We ran Meep, on r²SCAN on BaIr2B2 in I4/mmm and found that its ER of the wire-grid polarizer (WGP) at 248 nm is 33.3 dB and its WGP transmittance at 248 nm is 44 %.